We ran r²SCAN on the Cu_Si defect in Ni2Si (nickel silicide) (Pnma) (remark: not checked against measurements) and found that its formation energy relative to that of Cu's most stable site (extreme Ni-rich limit, where a native defect costs no energy) is 0.00 eV, its formation energy relative to that of Cu's most stable site (extreme Si-rich limit, where a native defect costs no energy) is 2.35 eV and its formation energy relative to that of Cu's most stable site (chemical potentials midway between their two extremes) is 0.67 eV.
We ran PBEsol on Cu on Al's site in Ni2Al3 (P-3m1) (the 2d Al site) (remark: not checked against measurements) and found that its formation energy relative to that of Cu's most stable site (extreme Ni-rich limit, where a native defect costs no energy) is 0.76 eV, its formation energy relative to that of Cu's most stable site (extreme Al-rich limit, where a native defect costs no energy) is 2.15 eV and its formation energy relative to that of Cu's most stable site (chemical potentials midway between their two extremes) is 1.39 eV.